When LiMg2HgF8 (Cmmm, orthorhombic) is calculated with HSE, the theoretical minimum direct band gap is 1.74 eV and the theoretical SOC-corrected band gap is 1.72 eV.

We ran r²SCAN on Cr2MnAuN (Pmm2, orthorhombic) and found that its enthalpy of formation is -0.47 eV/atom.

We ran r²SCAN on CeNi5B2 (Immm) and found that its width of the hyperbolic region is 0.00 eV and its absorptive part ε2 of the interband dielectric function averaged from 800 to 2500 nm is 47.

When Na3Cr(CO3)(PO4) (P21/m, monoclinic) is calculated with r²SCAN+U shifted to the HSE06 gap, the zero-frequency electronic refractive index is 1.59, the ion-clamped dielectric constant is 2.52, the refractive index at 589 nm is 1.60, the zero-frequency electronic birefringence Δn(0) is 0.071, the birefringence Δn at 589 nm is 0.075 and the V-number is 58.